Simulation summary

Within r2SCAN, AgHfMgSc (space group P4mm) is found to have a Re(ε) at 633 nm of -11 and an imaginary permittivity ε″ at 633 nm of 21.
TaPd2Zn (space group P4/mmm) was studied in r2SCAN, where its Re(ε) at 633 nm equals -7.2 and its imaginary permittivity ε″ at 633 nm equals 19.